{"formula": "SrCaF4", "sg": "P4/mmm", "case": "3 + 3 superlattice", "xc": "r2SCAN", "volume [Å³/atom]": 14.8}
{"formula": "zirconium scandium copper silicide (ZrScCu2Si2)", "sg": "Pmn2_1", "case": "superlattice with a 2 + 2 repeat", "xc": "PET-OMat-S (machine-learned potential)", "volume [Å³/atom]": 15.6}
{"formula": "Mo-W-Pt-Pd compound MoWPt4Pd4", "sg": "P2_1/m", "case": "superlattice with a 2 + 2 repeat", "xc": "MACE-MPA-0 (machine-learned potential)", "volume [Å³/atom]": 15.3}
{"formula": "Cr-Co-Cu-In compound CrCoCuIn", "sg": "P4/nmm", "case": "superlattice with a 1 + 1 repeat", "xc": "PBEsol", "volume [Å³/atom]": 13.5}
{"formula": "Ta-Fe-Ni compound Ta3FeNi", "sg": "Cmmm", "case": "superlattice with a 1 + 1 repeat", "xc": "PET-OMat-S (machine-learned potential)", "volume [Å³/atom]": 15.4}
{"formula": "gadolinium gallium oxide (Gd3GaO)", "sg": "Pm-3m", "xc": "MACE-MPA-0 (machine-learned potential)", "volume [Å³/atom]": 22.0}
{"formula": "Lu2NiIrAl4", "sg": "C2/m", "case": "2 + 2 superlattice", "xc": "PBEsol", "volume [Å³/atom]": 17.3}
{"formula": "scandium indium telluride (ScInTe2)", "sg": "P-6m2", "case": "superlattice with a 4 + 4 repeat", "xc": "optPBE-vdW", "volume [Å³/atom]": 30.7}